Calculations on Cu1 S1 Se2 Sn1 Y1 in #9 with BEEF-vdW yield a direction-averaged hole mass mh (harmonic mean) of 1.360 m_0 and an excess enthalpy over a mechanical mixture of Ama2 YCuSnS3 and Ama2 YCuSnSe3 of 2.120 meV/atom. Calculations on S4 Te1 Zn5 in #44 with Stillinger-Weber (force field) yield an elastic Debye temperature θD of 317.0 K.